DFT results

Crystal & Space group & Theory & L* value & CIE a* & CIELAB b* (+ yellow, − blue) & C* (CIELAB color) \\
\hline
BaPdZnIn2 & P4/nmm, tetragonal & r2SCAN & 86 & -3 & 18 & 19 \\
HoNi2P2 & I4/mmm & r2SCAN & 72 & 2 & 0.00 & 2 \\
YAg6Si2 & P4/mmm, tetragonal & r2SCAN & 79 & 5 & 4 & 7 \\
Cu8Sn & I4/mmm, tetragonal & r2SCAN & 85 & 8 & 12 & 15 \\
Hf2PtAu6 & C2/m & r2SCAN & 76 & 1 & 1 & 2 \\
LaRh2As & Cmcm, orthorhombic & r2SCAN & 76 & -1 & 1 & 1 \\
CaZnAl3 & I4mm, tetragonal & r2SCAN & 81 & 0.00 & -2 & 2 \\
MoRu3 & Pmm2, orthorhombic & r2SCAN & 85 & 0.00 & -2 & 2 \\
Nb2CSe & P63/mmc & r2SCAN & 78 & 1 & 16 & 16 \\
YAu5 & Cm, monoclinic & r2SCAN & 79 & -1 & -2 & 3 \\
AgIn5Ga2 & Cmcm, orthorhombic & r2SCAN & 95 & 0.00 & 0.00 & 0.00 \\
HfNiRhPd & Pmmm, orthorhombic & r2SCAN & 80 & -2 & -4 & 5 \\
Cu2AuGaSe4 & I-42m, tetragonal & r2SCAN & 37 & -3 & -25 & 25 \\
Zr2Pd & I4/mcm, tetragonal & r2SCAN & 82 & 2 & 6 & 7 \\
YTi5 & P-62m, hexagonal & r2SCAN & 82 & -4 & 2 & 4 \\
NdRu4Sb12 & Im-3 & r2SCAN & 76 & -1 & -4 & 4 \\
Hf3Fe2In3 & P-62m, hexagonal & r2SCAN & 76 & 5 & -1 & 5 \\
Ca2Pd4As3P & P-4m2, tetragonal & r2SCAN & 79 & -1 & 29 & 29 \\
MnPd7Te2 & I4/mmm, tetragonal & r2SCAN & 82 & -1 & 5 & 5 \\
CeAg3Br2Cl6 & C2/m & r2SCAN+rVV10 & 39 & 2 & 2 & 3 \\
Ag2SnSbS4 & Pmn2_1, orthorhombic & r2SCAN+rVV10 & 72 & -2 & 1 & 3 \\
divanadium phosphide & Pnma, orthorhombic & r2SCAN & 79 & 2 & 1 & 2 \\
LaNi2 & C2/m, monoclinic & r2SCAN & 79 & 0.00 & 0.00 & 0.00 \\
HfCoNiGa & F-43m, cubic & r2SCAN & 79 & -3 & 19 & 19 \\
LaRhPtGa2 & P4/nmm & r2SCAN & 77 & 2 & 1 & 2 \\
YPd7Ge2 & I4/mmm, tetragonal & r2SCAN & 79 & -2 & 2 & 3 \\
Rb2Zn2SbAs & P-6m2, hexagonal & r2SCAN+rVV10 & 64 & -1 & 0.00 & 1 \\
CaNiSi2 & P6_3/mmc, hexagonal & r2SCAN & 70 & 3 & 5 & 6 \\
BaLaB12 & Fm-3m, cubic & r2SCAN & 58 & -7 & -4 & 8 \\
CaRhPtGe2 & I-4m2, tetragonal & r2SCAN & 74 & 6 & 7 & 9 \\
Cu2GeSiAs4 & I-4, tetragonal & r2SCAN & 58 & 2 & -7 & 8 \\
Sc3Mg2Zr2 & Cmmm, orthorhombic & r2SCAN & 80 & 0.00 & -1 & 1 \\